| compound | symmetry | system | theory | remark | result |
|---|---|---|---|---|---|
| monoclinic Cs2InBr3Cl2 | Cm, No. 8 | - | HSE | doubtful: this method may have relaxed the cell to another structure than the given one | volume 43 Å³/atom |
| orthorhombic MgCdZn2O4 | Pmm2, No. 25 | V_Zn^0, 32-atom cell | r²SCAN | - | computed widest gap near the Fermi level 1.395 eV; computed gap between filled and empty levels 0.000 eV |
| D022 VAl3 | - | substitutional bismuth on the aluminum site (site 1 of 2), sublattice concentration 1/27 | r²SCAN | doubtful: the average over energy may be far from the value at the Fermi level itself, and can even change the other way | density of states within about 0.4 eV of the Fermi level 0.349 states/eV per atom |
| orthorhombic CrGe2(001) slab | Pnma, No. 62 | 8.2 Å film | HSE12 | doubtful | work function 4.1 eV |